- orthorhombic Ag5Nb8O24 (space group P222, #16): r2SCAN (remark: the magnetic order is undecided) net magnetization 0.08 μ_B/atom
- monoclinic CF6O2Te (space group P2/m, #10): r2SCAN+rVV10 self-trapping energy of the hole polaron 0.37 eV, self-trapped hole level depth 1.21 eV
- orthorhombic Ca3Hf4O12Sr (space group Pmc21, #26): a switching path (energies and Berry phases in r2SCAN) intrinsic ferroelectric switching field Esw 194.2 MV/cm
- tetragonal GeN2Sn (space group I-42d, #122): HSE06+D3 net magnetization 0.00 μ_B/atom